Within SevenNet-l3i5 (machine-learned potential), HgSnSiO (space group R3m) is found to have a volume of 23.9 Å³/atom.
Dy6Ni2Ga (space group Immm, no. 71) was studied in PBE, where its volume equals 24.4 Å³/atom.
CaAl2ZrO6 (space group R32, no. 155) was studied in MACE-MPA-0 (machine-learned potential), where its volume equals 10.1 Å³/atom.
Within PBEsol, Sn2ZrTiO6 (space group R3m, no. 160) is found to have a volume of 13.4 Å³/atom.